Simulation summary

rMS-RPBEl run on Ti2WTa2C5 [R-3m], neutral Ta-site vacancy (V(Ta)), 40-atom cell finished: density of electronic states g(E) within roughly 0.4 eV on either side of the Fermi level = 0.256 states/eV per atom